Simulation summary

- AgBiO2 (silver bismuth oxide) (space group R-3m): DFT (r2SCAN) highest phonon frequency at q = 0 for the cell used in the calculation 552.0 1/cm
- Y2Ge2O7 (yttrium pyrogermanate) (space group C2/m): DFT-PBEsol highest phonon frequency at q = 0 for the cell used in the calculation 933.3 1/cm
- Sc3GaBAl3N8 (space group Pm): PET-OMat-S (machine-learned potential) highest phonon frequency at q = 0 for the cell used in the calculation 1087 1/cm
- HfO3SZr (space group Amm2): SevenNet-0 (machine-learned potential) highest phonon frequency at q = 0 for the cell used in the calculation 650.5 1/cm
- SeTe (space group C2): PBE+D3(BJ) highest phonon frequency at q = 0 for the cell used in the calculation 177.7 1/cm, ΔE_mix vs. P3121 Te and P3121 Se -20.46 meV atom⁻¹
- GeO4Sn (space group Pnc2): DFT-PBEsol highest phonon frequency at q = 0 for the cell used in the calculation 746.0 1/cm, mixing energy relative to SnO2 and GeO2 in the Pbcn structure 34.52 meV atom⁻¹
- Al2PSb (space group P3m1): SevenNet-0+D3(BJ) (machine-learned potential) highest phonon frequency at q = 0 for the cell used in the calculation 412.3 1/cm
- GeMg4N8SiSn2 (space group P1): DFT (r2SCAN) highest phonon frequency at q = 0 for the cell used in the calculation 821.7 1/cm, mixing energy relative to Mg2SnGeN4 and Mg2SnSiN4 in the Pc structure -0.260 meV atom⁻¹